First-principles data

* CaBiO2Cl [Cmcm]: PBEsol volume 18.2 Å³ per atom